DFT results

Compound  Case  Functional  Remark  Transition level above valence band of 4H-SiC (0/-1) [eV]
C at the Si site near the SiO2/polar 4H-SiC interfaces, model no. 3  4H-SiC (0001) (Si face) against SiO2, interface 1, 0.8 Å deep on the 4H-SiC side, C_3O_1 site  r2SCAN  one site in one model; the same calculation in HSE06 missed its lab check  1.82